{"formula": "Zr6CrSb2", "sg": "P-62m", "xc": "OFR2", "density of states N(E) averaged over approximately EF ± 0.2 eV [states/eV per atom]": 0.903}
{"formula": "Ni3S", "sg": "C2/m", "case": "at 10 GPa", "xc": "r2SCAN", "density of states N(E) averaged over approximately EF ± 0.2 eV [states/eV per atom]": 0.862}